compound & space group & case & functional & result \\
\hline
SrTiNb2O8 & C2/m & on the lattice of SrGeNb2O8 & HSE06 & computed minimum direct band gap 4.622 eV \\
Pt6InGe & I-42m & - & GGA-PBEsol & lowest q = 0 optical phonon frequency ν_opt (minus sign if imaginary) 25.72 1/cm \\
ordered SnS0.4Se0.4Te0.2 & R3m & +2.4% biaxial strain in the (10-10) plane, other dimensions held & r²SCAN & average in-plane stress (σ_xx + σ_yy)/2 (tensile > 0) 1.583 GPa \\
double perovskite Ba2ScNbO6 & Fm-3m & - & HSE06 & computed electronic band gap 4.3 eV \\